Computed values

rev-vdW-DF2 gives a single Mg-for-Al substitution 4.3 Å under the mixed Al–Rh termination of RhAl(110) (remark: this method missed its lab check on pure metals) an energy to replace one aluminum atom with magnesium using the elemental solids as reservoirs of 0.77 eV.
rev-vdW-DF2 predicts that a single F-for-Ni substitution 1.6 Å under the mixed Ni–Si termination of NiSi(010) (shortest axis b, longest axis c, fluorine relaxes out of the lattice site) (remark: this method missed its lab check on pure metals; metastable, as the impurity lies over 1 eV lower away from the site) has a substitution energy with F referenced to HF(g) − ½ H$_2$(g) and Ni to ferromagnetic bulk Ni of 3.28 eV and an energy of segregation from the corresponding site 5.0 Å deep to this site (negative if favorable) of 0.09 eV.
RPBE on rescaled rev-vdW-DF2 geometries predicts that the Al$_3$Ta(110) slab with one Mo atom substituted at the Ta site 4.0 Å below its Al-terminated surface (remark: the same calculation in rev-vdW-DF2 missed its lab check on pure metals) has an energy to replace one tantalum atom with molybdenum using the elemental solids as reservoirs of -0.01 eV.
r2SCAN+rVV10 on rescaled rev-vdW-DF2 geometries predicts that substitutional S at a lattice site 0.7 Å below the stepped Mo(321) surface (remark: the same calculation in rev-vdW-DF2 missed its lab check on pure metals) has a reaction energy for substituting S for Mo, consuming H$_2$S(g) and releasing H$_2$(g) and Mo(s) of -1.46 eV and an energy of segregation from the corresponding site 4.0 Å deep to this site (negative if favorable) of -3.00 eV.
r2SCAN+rVV10 on rescaled rev-vdW-DF2 geometries predicts that Hf in place of one Ir atom 4.4 Å below the Ir(111) surface (remark: the same calculation in rev-vdW-DF2 missed its lab check on pure metals) has an energy to replace one iridium atom with hafnium using the elemental solids as reservoirs of -2.69 eV.
BEEF-vdW on rescaled rev-vdW-DF2 geometries predicts that Ti in place of one Al atom in the top plane of the Al(111) surface (remark: the same calculation in rev-vdW-DF2 missed its lab check on pure metals) has an energy to replace one aluminum atom with titanium using the elemental solids as reservoirs of -0.71 eV and an energy of segregation from the corresponding site 4.7 Å deep to this site (negative if favorable) of 0.55 eV.
r2SCAN+rVV10 on rescaled rev-vdW-DF2 geometries predicts that Ru in place of one N atom 0.8 Å below the N-terminated ε-TaN(10-11) surface (Ru displaced from the lattice site after relaxation) (remark: the same calculation in rev-vdW-DF2 missed its lab check on pure metals) has a substitution energy (Ru taken from solid Ru, N returned to gaseous NH3 minus 3/2 H2) of 1.98 eV and an energy of segregation from the corresponding site 4.8 Å deep to this site (negative if favorable) of -5.19 eV.
BEEF-vdW on rescaled rev-vdW-DF2 geometries predicts that Br substituting for one Cu atom at a depth of 2.1 Å in Cu(111) (remark: the same calculation in rev-vdW-DF2 missed its lab check on pure metals) has a substitution energy ΔE$_{sub}$ (Br source: HBr gas minus 0.5 H$_2$, Cu sink: solid Cu) of 2.11 eV and an energy of segregation from the corresponding site 4.1 Å deep to this site (negative if favorable) of -0.17 eV.
RPBE on rescaled rev-vdW-DF2 geometries predicts that a single As-for-Al substitution 2.1 Å under the mixed Al–Co termination of CoAl(110) (remark: the same calculation in rev-vdW-DF2 missed its lab check on pure metals) has an E$_{form}$(As_Al) with respect to AsH$_3$(g) − 3/2 H$_2$(g) and solid Al of 0.58 eV and an energy of segregation from the corresponding site 4.1 Å deep to this site (negative if favorable) of -0.43 eV.
BEEF-vdW on rescaled rev-vdW-DF2 geometries gives C in place of one Ta atom in the top plane of the Ta(110) surface (C relaxes off the site) (remark: the same calculation in rev-vdW-DF2 missed its lab check on pure metals) a substitutional defect formation energy (μ_C from gaseous CH$_4$ minus 2 H$_2$, μ_Ta from bulk solid Ta) of 1.44 eV and an energy of segregation from the corresponding site 4.6 Å deep to this site (negative if favorable) of -1.66 eV.
BEEF-vdW on rescaled rev-vdW-DF2 geometries predicts that C substituting for one Ti atom at a depth of 4.5 Å in Ti(0001) (C displaced from the lattice site after relaxation) (remark: the same calculation in rev-vdW-DF2 missed its lab check on pure metals; magnetic, but relaxed without spin; metastable, as a structure with a displaced host atom lies over 1 eV lower) has a substitutional defect formation energy (μ_C from gaseous CH$_4$ minus 2 H$_2$, μ_Ti from bulk solid Ti) of 2.47 eV.
r2SCAN+rVV10 on rescaled rev-vdW-DF2 geometries predicts that Cu in place of one Ni atom in the top plane of the ferromagnetic Ni(111) surface (remark: the same calculation in rev-vdW-DF2 missed its lab check on pure metals) has a substitution energy of Cu for Ni relative to solid Cu and ferromagnetic bulk Ni of -0.01 eV and an energy of segregation from the corresponding site 4.0 Å deep to this site (negative if favorable) of -0.26 eV.
rev-vdW-DF2 predicts that the B_Sc defect 2.6 Å beneath the Al/Sc-terminated (111) surface of Al$_3$Sc (B displaced from the lattice site after relaxation) (remark: this method missed its lab check on pure metals) has an E$_{form}$(B_Sc) with respect to BH$_3$(g) − 3/2 H$_2$(g) and solid Sc of 2.29 eV and an energy of segregation from the corresponding site 4.9 Å deep to this site (negative if favorable) of -0.43 eV.
r2SCAN+rVV10 on rescaled rev-vdW-DF2 geometries gives Ru in place of one Ti atom 1.8 Å below the Si-terminated C54-TiSi2(111) surface (axes a < b < c) (remark: the same calculation in rev-vdW-DF2 missed its lab check on pure metals; the clean surface is partly reconstructed) an energy to replace one titanium atom with ruthenium using the elemental solids as reservoirs of 0.83 eV and an energy of segregation from the corresponding site 4.7 Å deep to this site (negative if favorable) of 0.12 eV.
BEEF-vdW on rescaled rev-vdW-DF2 geometries gives a single Cl-for-Al substitution 4.2 Å under the mixed Al–Ni termination of NiAl(110) (remark: the same calculation in rev-vdW-DF2 missed its lab check on pure metals) a substitution energy ΔE$_{sub}$ (Cl source: HCl gas minus 0.5 H$_2$, Al sink: solid Al) of 4.56 eV.
RPBE on rescaled rev-vdW-DF2 geometries gives the CoSi$_2$(111) slab with one Sc atom substituted at the Co site 0.7 Å below its Si-terminated surface (Sc displaced from the lattice site after relaxation) (remark: the same calculation in rev-vdW-DF2 missed its lab check on pure metals; the thin clean slab is slightly more stable with its upper planes slid; metastable, as a structure with a displaced host atom lies lower) a substitution energy of Sc for Co relative to solid Sc and ferromagnetic bulk Co of 0.66 eV.